First-principles data

| Formula | Symmetry | System | Functional | Remark | Result |
|---|---|---|---|---|---|
| In–N bond cleavage in In(OH)2(H2O)-NHIn(OH)2(H2O) (a cluster model of InN) by HF in aqueous solution | - | pathway with the entering group first bound to the metal, at 1 M etchant with 3 more explicit waters | PBE0-D3(BJ)/SMD//B3LYP-D4 | this method missed its lab check; the metal has fewer neighbors than in many solids, so may react far more easily than its film; the metal may hold too few waters; ωB97M-V's barriers on metals are below measured ones; forms with a further bridge, which can be much lower, were left out | Gibbs energy barrier at 25 °C (largest rise from the reactants or any minimum reached first) 72.7 kJ/mol; log10 of the Eyring rate per bond in s⁻¹ (25 °C, 1 mol/L of etchant) 0.0 |
| gaseous Ta(NMe2)2 | - | name: bis(dimethylamido)tantalum | ωB97M-V//ωB97X-D3(BJ) | - | Ta 6s share of the orbital emptied by vertical ionization 55 %; Ta 5d share of the orbital emptied by vertical ionization 38 %; root-mean-square radius of the orbital emptied by vertical ionization 1.9 Å |
| the 180° domain wall on (11-20) in wurtzite ZnO | - | the armchair inversion boundary, at +1% biaxial strain across the polar axis | r2SCAN+rVV10 | not checked against measurements | wall energy 196.7 mJ/m²; barrier for the whole wall to move one step 115.6 mJ/m²; field that removes the barrier for the whole wall to move at 0 K 15 MV/cm; change in polarization across the wall 161.4 μC/cm² |
| gas-phase dissociative ionization e⁻ + GeMe3(NHtBu) → GeMe3 + NHtBu⁺ (rearranged) + 2 e⁻ | - | - | PBE0-D3(BJ)//ωB97X-D3(BJ) | not checked against measurements | thermochemical threshold energy at 0 K 8.31 eV |
| rock-salt AlN doped with 41.7 at.% Sc (cation basis) | - | σ = 0, single SQS configuration, Al28Sc20N48 | r2SCAN | the same calculation in r2SCAN+rVV10 missed its lab check | energy relative to the wurtzite phase 14.7 meV per formula unit |
| MoO2Cl2* dissociation to MoOCl2* + O* on NH/Mo(110) with 7.1 NH species/nm² | - | surface cell area 1.12 nm² | RPBE//rev-vdW-DF2 | the layer rearranges into a higher form than its reference, and a lower one may exist; an adsorbed state may be short-lived; it may split as it lands; the layer has a lower arrangement that the search missed; the search may have missed a lower arrangement of the layer | activation barrier from the adsorbed reactant 0.38 eV |
| tetragonal perovskite PbTiO3 | - | Al_Ti defect, μi = μi(pure element) for every species | r2SCAN with HSE06 band edges | not checked against measurements | formation energy with Fermi level in mid gap 1.61 eV; most stable charge with Fermi level in mid gap -1 e |
| bare Cu(111) versus methylated amorphous SiO2 (a model of SiOCH), with 2.8 Si-CH3 and 1.4 OH per nm² | - | initial uptake of tris(dimethylamino)silane with no inhibitor, precursor at 10 Pa | transition-state theory on optB88-vdW//r2SCAN+rVV10 (no better than guessing on published processes) | r2SCAN+rVV10 missed its lab check on sticking probabilities; first steps on ideal surfaces, not a film's selectivity; one patch of a glass that a learned potential made; the slab may have a lower form; this approach missed its lab check on selectivity; uptake on Cu(111) may be too high; uptake on SiOCH may be too high | log10 of the uptake rate on Cu(111) over that on SiOCH (150 °C) 1.8; log10 of the uptake rate on Cu(111) over that on SiOCH (250 °C) 2.4; log10 of the uptake rate on Cu(111) over that on SiOCH (350 °C) 2.2 |
| TiI3 adsorbed on Si-terminated C49-TiSi2(021) (axes a < c < b) | - | - | detailed balance with unit sticking on rev-vdW-DF2 | this method missed its lab check on binding energies | log10 of the desorption rate constant in s⁻¹ (200 °C) -13.6; log10 of the desorption rate constant in s⁻¹ (300 °C) -8.1; log10 of the desorption rate constant in s⁻¹ (400 °C) -4.3 |
| clean Cu(111) | - | reaction RuO4 → RuO3* + O* at a full inhibitor layer of butylamine (bound by BuNH2 → C4H10N* + ½ H2; 6.1 per nm²), less one molecule per cell,, 1.48 nm² periodic slab, gas held at 10 Pa | transition-state theory on r2SCAN+rVV10 | not checked against measurements; from a constrained structure, not a true saddle; with estimated vibrations | Arrhenius activation energy of the reaction from the adsorbed state (250 °C) 0.54 eV; log10 of the prefactor of the reaction from the adsorbed state in s⁻¹ (250 °C) 13.2; log10 of the rate constant of the reaction from the adsorbed state in s⁻¹ (250 °C) 8.0; log10 of the reverse rate constant in s⁻¹ (250 °C) 12.6; log10 of the forward rate per site in s⁻¹, ignoring the reverse reaction (250 °C) 4.3 |
| gas-phase reaction TiCp2(OtBu)2 → TiCp2(OH)(OtBu) + Me2C=CH2 | - | - | transition-state theory on ωB97M(2)//PBE0-D3(BJ) | not checked against measurements | log10 of the high-pressure rate constant in s⁻¹ (200 °C) -11.9; log10 of the high-pressure rate constant in s⁻¹ (300 °C) -7.4; log10 of the high-pressure rate constant in s⁻¹ (400 °C) -4.2 |
| non-crystalline InGaZnO4 formed by cooling at 270 kelvin per picosecond | - | O atom (bonded to 2 In and 1 Ga; to 2 In, 1 Ga and 1 Zn without the defect; 2.10 Å from the defect) at interstitial H (charge +1; as a hydroxyl; nearest metals Zn at 2.5 Å, Ga at 2.6 Å, In at 2.6 Å, Zn at 2.9 Å and In at 3.1 Å) | r2SCAN | such values missed their lab check; a learned potential made the glass | quadrupole coupling C_Q of ¹⁷O 3.86 MHz; field-gradient asymmetry η 0.12 |
| outward diffusion of O at the Al-terminated θ-CuAl2(001) surface | - | 1.4 O atoms/nm², from its most stable site 2.15 to 5 Å deep to that up to 2.15 Å deep | r2SCAN+rVV10 + harmonic transition-state theory on rescaled rev-vdW-DF2 geometries and vibrations | not checked against measurements | log10 of the rate constant in s⁻¹ (200 °C) -1.4; log10 of the rate constant in s⁻¹ (300 °C) 1.1; log10 of the rate constant in s⁻¹ (400 °C) 2.9 |
| Ru(0001)-(2×2) with 0.25 ML of O in hcp sites | - | B atom (bonded to 3 C, and to O of the surface) of intact adsorbed BMe3, coverage 0.99 × 10¹⁴ cm⁻² | PBEsol ΔSCF on r2SCAN+rVV10 geometries | not checked against measurements | core-level B 1s binding-energy shift (relative to B bonded to 3 C in gaseous BMe3, after adding the adsorbate-free surface's work function) -2.50 eV |
| Ge | Fd-3m, cubic | ordered alloy with tin at a site fraction x = 1/2 on the germanium sublattice, GeSn (F-43m), uncharged cell, stretched in the [111] direction with all other strains free to relax | r2SCAN | - | transverse strain (perpendicular to the load and to [1-10], at 15% tensile strain) -1.7 %; transverse strain (perpendicular to the load and to [1-10], at 17.5% tensile strain) -2.0 %; transverse strain (perpendicular to the load and to [1-10], at 20% tensile strain) -2.3 %; transverse strain (perpendicular to the load and to [1-10], at 22.5% tensile strain) -2.5 % |
| thermal ALD of Rh on Rh(111) from RhCl3, then CH3CH(CH3)OH | - | doses: 10 Pa for 2 s then 100 Pa for 10 s, with 5 s purges | a mean-field microkinetic model on RPBE//rev-vdW-DF2 (worse than guessing on published processes) | this model missed its lab check; no growth of Rh; that may be false, as this functional puts deposition too far uphill | net Rh growth per cycle (100 °C) 0.0095 atoms/nm² |
| H2O impurity (one molecule, intact or as two OH) in amorphous 10:1:1 In-Ga-Zn oxide | - | at a site beside a void where it rests at charge 0 as two hydroxyls, with O bonded to In at 2.12 Å, In at 2.29 Å, In at 2.30 Å, and O bonded to In at 2.09 Å, In at 2.14 Å | HISS | a learned potential made the glass; not checked against measurements, and a related check on crystals missed; one site in one model | energy as two hydroxyls less that as the whole molecule -0.31 eV |
| NH3 on an initially clean TiO2(101) surface, anatase polymorph | - | molecularly adsorbed at 0.86 per nm² | HSE06-D3//r2SCAN+rVV10 | - | adsorption energy (negative if bound) -1.27 eV |
| GaN (P63mc) with O on 6.25% of the N sites (2.7×10²¹ cm⁻³) | - | periodic array of neutral dopants, at the undoped r2SCAN lattice, no spin-orbit coupling | TASK on r2SCAN geometries | not checked against measurements | Fermi level above the conduction band edge (undoped host with as many electrons in jellium) 1.920 eV |
| substitutional Mo on the Al site at the Σ3 (112)[1-10] symmetric tilt grain boundary of CsCl-type NiAl | - | one impurity atom per 0.80 nm² | RPBE | not checked against measurements | Rice-Wang change in the work of separation per solute atom (negative if embrittling) (solute at its most stable site on either fracture surface) -0.18 eV |
| two-atom system of uncharged N and Na in free space | - | lowest state found, impact parameter b = 0, vs. Ecm | scalar-relativistic Hartree-Fock | not checked against measurements | distance of closest approach (at 1 eV) 1.901 Å; distance of closest approach (at 3 eV) 1.587 Å; distance of closest approach (at 10 eV) 1.273 Å; distance of closest approach (at 30 eV) 0.920 Å; distance of closest approach (at 100 eV) 0.643 Å; distance of closest approach (at 300 eV) 0.453 Å |
| clean W(100) | - | one impact of a neutral 25 eV He atom, incident along the normal, on a line that passes 1.41 Å from W at the top and 1.74 Å from W at the top, slab at 0 K | r2SCAN molecular dynamics | not checked against measurements; one trajectory, not a mean | kinetic energy of the reflected He 20.28 eV; share of its energy that the reflected He keeps 81.1 %; exit angle of the reflected He (from the normal) 41 degrees; scattering angle of the reflected He (from its incident direction) 139 degrees |
| P21/c monoclinic HfO2 with 6.25% Al and 6.25% Sc cation-site substitution and 3.12% compensating O-site vacancies | - | σ = 0, single SQS configuration, Hf28Al2Sc2O62 | LDA | not checked against measurements | shortest edge of the pseudocubic cell 5.057 Å; middle edge of the pseudocubic cell 5.100 Å; longest edge of the pseudocubic cell 5.194 Å |
| pristine TiO2-terminated (001) facet of SrTiO3 in its tetragonal phase | - | etch step *TiF2 + HF(g) → *TiF2-F + H (on 1 O) (HF splitting its H-F bond; once the site has reacted with 2 HF), 1.21 nm² surface cell | rev-vdW-DF2//r2SCAN+rVV10 | not checked against measurements; other bonds change too; the product isn't quite the equation's; the reference surface relaxed to a lower form | reaction energy (from the separated reactants to the product) -1.69 eV |
| second transition state in the aqueous cleavage of the Si-O bond of Si(OH)2F-OSi(OH)3 (a cluster model of SiO2) by OH⁻ with N(CH3)4⁺ | - | 3 further explicit waters, etchant at 1 mol/L, its parts already together, associative path; at this point: Si-O breaks | ωB97M-V/SMD//B3LYP-D4 | - | Si-O Wiberg bond order (bond to the leaving group) 0.19; intrinsic atomic orbital charge on the central Si 1.95 e; intrinsic atomic orbital charge on the leaving O -1.06 e |
| Ni3Al | Pm-3m, cubic | V_Ni–O complex, O coordinated by 4 Ni, vacancy formation energy included, O from H2O releasing H2, removed Ni referenced to elemental Ni | RPBE on rescaled r2SCAN geometries | not checked against measurements; run without spin, though r2SCAN would give the crystal moments | solution energy (without zero-point energy) 2.74 eV; solution energy (with zero-point energy from r2SCAN) 2.52 eV |
| amorphous Si3N4 with 4.3 NH2 and 4.3 NH per nm² | - | reaction [C5H7O2]* + Ru(EtCp)2 → EtCp* + [C5H7O2]Ru(EtCp) (Ru(EtCp)2 = bis(ethylcyclopentadienyl)ruthenium) at a full inhibitor layer of acetylacetone (enol) (bound by Hacac + NH2* → C5H7O2* + NH3; 3.4 per nm²), 1.16 nm² cell | r2SCAN+rVV10 | not checked against measurements; from a constrained structure, not a true saddle; its edge-sharing tetrahedra may be unusually reactive; one patch of a glass that a learned potential made; the slab has a lower form | transition-state energy (relative to the separated reactants) 6.99 eV; activation barrier (from the adsorbed state) 7.75 eV |
| a-SiO2 (4.1 OH/nm²) | - | (1-ethyl-1,4-cyclohexadiene)(ethylbenzene)ruthenium adsorbed, 1.45 nm² supercell | rev-vdW-DF2//r2SCAN+rVV10 | not checked against measurements; one patch of a glass that a learned potential made; the reference surface relaxed to a lower form; the slab has a lower form | molecular adsorption energy (negative if bound) -1.13 eV |
| SiBr3Cl* dissociation to SiBr3* + Cl* over Si-terminated TiSi(210) (lattice constants b < c < a) | - | - | rev-vdW-DF2 | not checked against measurements | reaction energy (each species adsorbed separately) -1.92 eV |
| strontium-doped ZrO2 in the polar Pca2_1 phase, Sr on 3.12% of cation sites with compensating V_O on 1.56% of O sites | - | (001) layer, -2% biaxial strain, one quasi-random Zr31SrO63 structure, lowest polarization-inversion path found with no constraint on the path, 32 formula units | r2SCAN | not checked against measurements; the path passes a structure below both polar states | switching barrier 25.9 meV per formula unit |
| Cl in place of one Al atom 1.1 Å below the Al-terminated Al3Ti(110) surface | - | Cl relaxes off the site | rev-vdW-DF2 | - | height of Cl above the clean surface's top atoms 0.10 Å; displacement of Cl from the lattice site 1.20 Å; distance from Cl to the nearest Al 2.77 Å; distance from Cl to the nearest Ti 2.85 Å; Bader charge of Cl -0.89 e; largest displacement of a host atom 0.26 Å |
| Si | Fd-3m, cubic | Al replacing Si at the coherent twin interface with (111) twin plane, charge state 0, with its electron or hole retained, as under heavy doping | PBEsol on rescaled r2SCAN geometries (VASP) | not checked against measurements | segregation energy (on the site nearest the fault plane, negative if bound) -0.058 eV |